First-principles data

Task: estimate the vdW-DF2 result for TaTiRu2Ni2Pt2 (Cmmm) (remark: doubtful: it includes the strain energy of another functional's geometry).
Answer: mixing enthalpy with respect to Pmmm TaRuNiPt and Pmmm TiRuNiPt -2.226 meV per atom